Q: What does PBEsol + transition-state theory with r2SCAN vibrations give for Al6Re (space group Cmcm) (stoichiometric crystal) (remark: the same calculation in r2SCAN missed its lab check on diffusion in compounds; a lower path may exist)?
A: The activation energy for net-transport (non-tracer) diffusion of Al along the c axis at 300 °C is 1.67 eV, the log10 D_Al (cm²/s) at 100 °C, ∥ c, net transport, not tracer is -24.4, the log10 D_Al (cm²/s) at 300 °C, ∥ c, net transport, not tracer is -16.5 and the log10 D_Al (cm²/s) at 400 °C, ∥ c, net transport, not tracer is -14.3.